- TaNbC2 [No. 156], Mo_Ta defect, 1 in 9: DFT (r2SCAN) electronic DOS in a window of about ±0.4 eV centered on the Fermi energy 0.677 states/eV per atom